DFT results

Task: estimate the DFT (PBEsol) result for Co at the hcp Ru Σ13 (31-40)[0001] symmetric tilt boundary (solute coverage of one atom per 0.83 nm²) (remark: the same calculation in r2SCAN missed its lab check).
Answer: impurity segregation energy from substitutional solution in bulk ruthenium, energetically most favourable site (negative if bound) -0.50 eV